According to DFT-r2SCAN, Ti substituting for Sc (site 2 of 3) in Sc3InAl2N6 (Pm) (1 in 6) has a substitution energy E_sub of 1.2 eV.
At the DFT-HSE06 level, Al substituting for B in BaIr2BP (I4mm) (1 in 5) shows a substitution energy E_sub of -0.4 eV.
At the DFT (LDA) level, a (100)-oriented surface of HfAuN (Pmmn, No. 59) (9.2 Å thick film) shows a calculated E_gap of 0.0 eV.
According to WC, a neutral vacancy on the platinum sublattice (V_Pt) (site 2 of 3) in Pt5Sn (Cmmm, No. 65) (periodic cell with 36 atoms) has a N(E) within ~0.4 eV of E_F of 0.787 states/eV per atom.
According to SevenNet-l3i5 (machine-learned potential), cesium incorporated on the barium sublattice (Cs_Ba) in BaRhCu2 (R3m, No. 160) (sublattice concentration 1/8) has a substitution energy E_sub of 1.6 eV.
At the DFT-r2SCAN level, FeCo4Ga3 (R-3m, No. 166) shows a N(E) within ~0.4 eV of E_F of 0.539 states/eV per atom, a DOS spin polarization near E_F of -10.95 % and a largest on-site spin moment of 3.011 μB.
According to DFT-PBEsol, ordered Sn0.5Ge0.25Si0.25 (Ama2, No. 40) has a N(E) within ~0.4 eV of E_F of 0.159 states/eV per atom.
At the DFT-r2SCAN level, a (100) film of RbCaSb (slab thickness of about 11 Å) shows a VBM depth below vacuum of 3.4 eV.
At the DFT-HSE06 level, a neutral Zr vacancy (next to 1 Ga, 12 Mn and 3 Zr) in Zr3Mn8Ga (P3m1) (36-atom cell) (remark: doubtful: the cells may be in different spin or electronic states, so their differences needn't come from the stated change) shows a net magnetic moment of the simulation cell (spin only) of 55.62 μB and a largest on-site spin moment of 3.399 μB.
At the DFT-PBEsol level, a (0001) film of Sc3Zr (ca. 8 Å thick, outermost scandium exchanged for hafnium) shows a nearest-neighbor distance averaged over all atoms of 3.050 Å, a z_max − z_min of the atomic positions of 4.823 Å and a d_NN between a substituted site and the rest of the film of 3.047 Å.
At the DFT-PBEsol level, niobium incorporated on the silver sublattice (Nb_Ag) in delafossite AgInO2 (sublattice concentration 1/7) (remark: doubtful: the moment doesn't fit the electron count, so bands are partly filled on this k-mesh) shows a net magnetic moment of the simulation cell (spin only) of 2.572 μB and a largest on-site spin moment of 0.866 μB.
According to MS-B86bl, a neutral silver interstitial (Ag_i) in ZrAgAl (P31m, No. 157) (27-atom cell, μ_i = μ_i(pure element)) (remark: doubtful: it includes the strain energy of another functional's geometry) has a formation energy E_f of 2.2 eV.
According to DFT-HSE06, a (010)-oriented surface of GaAl4PAs4 (Cm, No. 8) (6.0 Å thick film) has a surface energy of 0.9 J m⁻².
According to DFT-r2SCAN, Mg5Pt2 (C2/c) has a formation energy per atom of -0.7 eV per atom.
At the DFT-r2SCAN level, the (010) surface of Sr2PdAuIn4 (Amm2) (6.8 Å film) shows a surface energy of 0.9 J m⁻².
According to mBEEF, bromine incorporated on the sulfur sublattice (Br_S) in 1T-TiS2 (sublattice concentration 1/18) (remark: doubtful: it includes the strain energy of another functional's geometry) has a substitution energy E_sub of -0.3 eV.
At the AM05 level, Ba4Au3Zn (Pmm2) shows a N(E) within ~0.4 eV of E_F of 0.674 states/eV per atom.
According to TM, the (11-20) surface of LuScO3 (P63/mmc) (3.5 Å film) (remark: doubtful: it includes the strain energy of another functional's geometry) has a surface energy of 1.3 J m⁻².
According to DFT-PBEsol, the (10-10) surface of NiCu (P63/mmc) (4.3 Å film) has a surface energy of 2.1 J m⁻².
At the PBEsol+SOC level, the (100) surface of Co4Ni (C2/m) (10.6 Å film) shows a net magnetic moment μ of 1.5 μ_B/atom.
According to SCAN, In2Si2O7 (C2/m, No. 12) has a calculated largest spacing between adjacent energy levels near the Fermi level of 3.512 eV and a calculated E_LUMO − E_HOMO of 3.512 eV.
At the r²SCAN+D3(BJ) level, silicon incorporated on the phosphorus sublattice (Si_P) in PH4I (P4/nmm, No. 129) (sublattice concentration 1/8) shows a net magnetic moment of the simulation cell (spin only) of 0.974 μB and a largest on-site spin moment of 0.082 μB.
According to DFT-PBEsol, AgHg2GaTe4 (I-42m, No. 121) has a calculated E_LUMO − E_HOMO of 0.000 eV.
At the mBEEF level, a neutral palladium interstitial (Pd_i) in Ba6Pt2PdAu (R3, No. 146) (periodic cell with 30 atoms) shows a N(E) within ~0.4 eV of E_F of 0.569 states/eV per atom.
At the LAK level, Mg3RhZn8 (R3m, No. 160) (remark: doubtful: it includes the strain energy of another functional's geometry) shows a formation energy per atom of -0.2 eV per atom.
According to SCAN+rVV10, a (11-20)-oriented surface of RbCrSe2 (R3m, No. 160) (7.6 Å thick film) has a CBM depth below vacuum of 2.9 eV.
At the MACE-MPA-0 (machine-learned potential) level, HfTi3Cu2 (P4mm) shows a softest optical mode frequency at q = 0 (negative if unstable) of 88.90 cm^-1.
At the DFT-HSE06 level, a neutral Ba vacancy in BaSrZnWO6 (F-43m) (40-atom cell) shows a net magnetic moment of the simulation cell (spin only) of 2 μB.
According to r²SCAN+D3(BJ), a sheet of HgTeCl (P-1, No. 2) (layer count 4) has a VBM depth below vacuum of 5.5 eV.
According to PBEsol+DMFT, Al substituting for W in D019 WCo3 (P63/mmc) (1 in 6) has a largest paramagnetic-state d-shell local moment at long times of 0.231 μB and a largest instantaneous d-shell magnetic moment of 1.456 μB.
At the DFT-PBEsol level, Ga4BiSb3S8 (R-3m, No. 166) shows a calculated E_gap of 0.0 eV.
At the TM level, a neutral vacancy on the magnesium sublattice (V_Mg) (site 4 of 7) in Mg14YSn (Amm2, No. 38) (32-atom cell, μ_i = μ_i(pure element)) (remark: doubtful: it includes the strain energy of another functional's geometry) shows a formation energy E_f of 1.2 eV.